formula & space group & case & functional & remark & m$_{e}$* [mₑ] & measured \\
\hline
C$_{4}$H$_{8}$N$_{3}$O$_{4}$As & P1 & at 0.5 GPa & r2SCAN+D3(BJ) & doubtful & 4.56 & - \\
C$_{4}$O$_{2}$S$_{4}$ & P2$_{1}$/c & at 0.5 GPa & HSE06+D3 & - & 1.95 & - \\
Ge2N2O & Imm2 & - & PBEsol & - & 0.33 & - \\
CdI2-type stannic selenide & - & - & rev-vdW-DF2 & - & 0.26 & electron mass = 0.4 m_e (trigonal) \\